Calculated properties

Compound	Symmetry	Theory	Remark	Formation energy from the elements [eV per atom]
GeIn2Ni3	P6/mmm, #191	r2SCAN+rVV10	-	-0.18
S3Sn2Te	P3m1, #156	LDA	doubtful: it includes the strain energy of another functional's geometry	-0.32
MgTiZr2	P4/mmm, #123	LAK	-	0.01
Co2LaZr	P4/mmm, #123	HSE06	-	0.20
GeNiSn	F-43m, #216	HSE06	doubtful: it includes the strain energy of another functional's geometry	-0.14
Ca2La4Sn2AsN	I4/mmm	SevenNet-l3i5 (machine-learned potential)	-	-0.91
Ge2Se3Sr	P-3m1, #164	MS-B86bl	-	-0.70
Ca4P2ClI	R-3m	r2SCAN+D3(BJ)-ATM	-	-1.86
V6PtZn	Pm-3	PBEsol	-	-0.25
As2Ca2CdMgSb2Sr2	Cm, #8	LAK	-	-1.01
Al4SnO8	C2/m	LDA	doubtful: it includes the strain energy of another functional's geometry	-3.11
PtS4Se2Te2Zr3	P1, #1	r2SCAN+D3(BJ)	-	-1.27